{"compound": "Cl6MgV2", "space_group": "C2/m", "method": "r2SCAN+U+rVV10", "mh* (DOS) [mₑ]": 9.0, "hole effective density of states (Nv) at 300 K [cm⁻³]": 6.8e+20, "valence-band separation Ev1 − Ev2 within the VBM spin channel [eV]": 0.00}
{"compound": "FeMo5W6", "space_group": "P-1", "method": "DFT-r2SCAN", "absolute local spin moment on Fe including SOC [Bohr magnetons]": 2.84}
{"compound": "FeNi2", "space_group": "Cm", "method": "DFT-r2SCAN", "number of electrons in occupied 3d states per Fe atom": 6.7, "mean energy of the filled iron 3d states measured from the Fermi level [eV]": -3.13, "number of electrons in occupied 3d states per Ni atom": 8.8, "mean energy of the filled nickel 3d states measured from the Fermi level [eV]": -2.36}
{"compound": "Ni2SSe2Ta", "space_group": "P2_1/m", "method": "r2SCAN+rVV10", "volume per atom [Å³/atom]": 18.6}
{"compound": "At4Ba8BiSb3", "space_group": "R-3m", "method": "r2SCAN+rVV10", "number of electrons in occupied 5p states per Ba atom": 6.0, "occupied Ba 5p band center relative to the valence band maximum [eV]": -13.33, "number of electrons in occupied 6s states per Bi atom": 1.8, "occupied Bi 6s band center relative to the valence band maximum [eV]": -8.90, "number of electrons in occupied 6p states per Bi atom": 5.0, "occupied Bi 6p band center relative to the valence band maximum [eV]": -0.36}
{"compound": "RuY8Zn2", "space_group": "C2/m", "method": "DFT-r2SCAN", "remark": "metallic, and in good metals electrons carry most of the heat", "K/μ": 2.47, "longitudinal speed of sound [km s⁻¹]": 3.97, "shear wave velocity [km s⁻¹]": 2.04, "average sound velocity [km s⁻¹]": 2.28, "characteristic Debye temperature Θ [K]": 227, "κph,min [W/m-K]": 0.50}
{"compound": "BiLaPt", "space_group": "P6_3mc", "method": "r2SCAN+rVV10", "reflectivity (450 nm) [%]": 42, "reflectivity (550 nm) [%]": 52, "reflectivity (633 nm) [%]": 57, "reflectivity (650 nm) [%]": 57}
{"compound": "Cl6GaTiTl2", "space_group": "P-1", "method": "r2SCAN+U+rVV10", "heat of formation [eV per atom]": -1.38}
{"compound": "F4MgZn", "space_group": "Pnc2", "method": "DFT-r2SCAN", "stiffness coefficient c11 [GPa]": 174, "stiffness coefficient c12 [GPa]": 85.9, "stiffness coefficient c13 [GPa]": 71.6, "stiffness coefficient c22 [GPa]": 135, "stiffness coefficient c23 [GPa]": 88.2, "stiffness coefficient c33 [GPa]": 157}
{"compound": "Ag3Ca2Ga4Sn", "space_group": "P-4m2", "method": "DFT-r2SCAN", "interband part of Im ε(ω) at a photon energy of 3 eV": 13, "interband part of Im ε(ω) at a photon energy of 5 eV": 4.6}
{"compound": "Fe4GeNi15", "space_group": "P4/mmm", "method": "DFT-r2SCAN", "magnetic moment per atom [Bohr magnetons per atom]": 1.11}
{"compound": "O2ScTeY", "space_group": "P2_1/m", "method": "DFT-r2SCAN", "stiffness coefficient c11 [GPa]": 139, "stiffness coefficient c12 [GPa]": 40.7, "stiffness coefficient c13 [GPa]": 61.6, "stiffness coefficient c22 [GPa]": 176, "stiffness coefficient c23 [GPa]": 65.1, "stiffness coefficient c33 [GPa]": 181}
{"compound": "La6FeAg2", "space_group": "P21/c", "method": "DFT-r2SCAN", "average Bader charge of La [e]": 0.81, "average Bader charge of Fe [e]": -1.46, "average Bader charge of Ag [e]": -1.69}
{"compound": "CoGaIrTi", "space_group": "F-43m", "method": "DFT-r2SCAN", "interband part of Im ε(ω) at a photon energy of 0.5 eV": 33, "interband part of Im ε(ω) at a photon energy of 0.75 eV": 25, "interband part of Im ε(ω) at a photon energy of 1 eV": 12, "interband part of Im ε(ω) at a photon energy of 1.25 eV": 10, "interband part of Im ε(ω) at a photon energy of 1.5 eV": 15, "interband part of Im ε(ω) at a photon energy of 2 eV": 14}
{"compound": "GeHfNa2Te4", "space_group": "P2/m", "method": "r2SCAN+rVV10", "DOS effective mass md* of the conduction band [mₑ]": 1.2, "NC (300 K) [cm⁻³]": 3.2e+19, "spacing of the two lowest CBs [eV]": 1.02, "mh [mₑ]": 0.31, "mh* (DOS) [mₑ]": 0.44, "hole effective density of states (Nv) at 300 K [cm⁻³]": 7.3e+18}
{"compound": "Cu10Mn2S13Sb4", "space_group": "I-42m", "method": "DFT-r2SCAN", "ab-plane hole mass [mₑ]": 1.8, "hole mass parallel to the c-axis [mₑ]": 2.8}